First-principles data

NbRuIrCu (space group Pmmm) by DFT-r2SCAN => enthalpy of formation -0.27 eV/atom